First-principles data

Within DFT-r2SCAN, Hf2AuAl (space group I4/mmm) is found to have a bulk modulus of 136 GPa.

Within DFT-PBEsol, SnInCa (space group P6_3/mmc) is found to have a bulk modulus of 44 GPa.

ReLi2Br6 (space group P-31m) was studied in DFT (LDA) (remark: not the ground state), where its bulk modulus equals 22 GPa.

Within MACE-MPA-0 (machine-learned potential), HfTi2P4 (space group Immm) is found to have a bulk modulus of 138 GPa.

CuAuK2Se2 (space group C2/m) was studied in DFT-PBEsol, where its bulk modulus equals 18 GPa.

Within DFT-r2SCAN, Cd3MgSe3Te (space group Amm2) is found to have a bulk modulus of 48 GPa.

Cu5S4Te (space group I-4) was studied in MACE-MPA-0 (machine-learned potential), where its bulk modulus equals 71 GPa.

Within DFT-HSE06, Pd2SrSi2 (space group P4/nmm) is found to have a bulk modulus of 97 GPa.

TaGe2 (space group Pnma) (in the unit cell of MoGe2) was studied in DFT-PBEsol, where its bulk modulus equals 213 GPa.

Experimentally, ZnTe (F-43m) has a bulk modulus of 52 GPa. Within Stillinger-Weber (force field), ZnTe (space group F-43m) is found to have a bulk modulus of 51 GPa.

RbLiZnTe2 (space group I-4m2) (on the lattice of KLiZnTe2) was studied in PET-OMAD-S (machine-learned potential), where its bulk modulus equals 27 GPa.

Within PET-OMat-S (machine-learned potential), InCo2Mn (space group Fm-3m) is found to have a bulk modulus of 142 GPa.

Ag3Ir6Ru (space group P3m1) was studied in MACE-MPA-0 (machine-learned potential), where its bulk modulus equals 223 GPa.

Within rev-vdW-DF2, CdGeSe (space group P3m1) is found to have a bulk modulus of 36 GPa.

AlIn3YN5 (space group Imm2) (in the unit cell of ScIn3AlN5) was studied in DFT-PBEsol, where its bulk modulus equals 171 GPa.

Pt2NbLi (space group P4/mmm) was studied in DFT-PBEsol, where its bulk modulus equals 153 GPa.